With HSE06, we obtain for orthorhombic ZnMoTeO$_{6}$ [P2$_{1}$2$_{1}$2] a calculated min. direct gap of 4.33 eV and a calculated band gap including spin-orbit coupling of 4.17 eV.
Calculations on Cs2InGaBr6 [Fm-3m] with r2SCAN yield an ε$_{∞}$ (r2SCAN) of 8.01.
With r2SCAN+rVV10, we obtain for trigonal CaZn$_{2}$Sb$_{2}$ [P$\bar{3}$m1] a D$_{calc}$ of 5.48 g/cm^3, a decomposition energy (negative if stable) of -40 meV atom⁻¹ and a crystal binding energy relative to isolated atoms of 2.79 eV/atom.
Calculations on orthorhombic K$_{4}$Au$_{2}$Te [Cmmm] with r2SCAN yield a cell volume per atom of 38 Å3/atom.